First-principles data

Formula	Space group	Theory	Antimony mean force constant ⟨F⟩ calculated with r2SCAN [N/m]
NdAuSb (neodymium gold antimonide)	P6_3/mmc, No. 194	r2SCAN, harmonic	110